Computed values

We ran r²SCAN on L12 Pt₃In (311) (thickness t = 6.0 Å) and found that its work function is 4.92 eV. We ran GGA-PBEsol on a substitutional B impurity at the Si site (B(Si)) in tetragonal ordered ZnGe₀.₅Si₀.₅P₂ (I-4) (1/4 substitution) and found that its calculated widest gap near the Fermi level is 0.977 eV and its calculated gap between filled and empty levels is 0.000 eV.